Computed values

At the r2SCAN with semicore states level, a Ga atom (bonded to 4 O at 1.81 to 1.88 Å) in amorphous Ga-Zn oxide (Ga:Zn = 2:1) (defect-free, quenched sample 1) (remark: such values missed their lab check; a learned potential made the glass) shows a ⁷¹Ga quadrupolar coupling constant C_Q of 12.0 MHz.